DFT results

| crystal | symmetry | case | theory | computed band gap E_g [eV] |
|---|---|---|---|---|
| MgIr2O6 | P42/mnm | (001) surface, 13.9 Å film | r2SCAN | 0.00 |
| IrCs₃H₆ | Fm-3m | - | r2SCAN+D3(BJ)+SOC | 2.88 |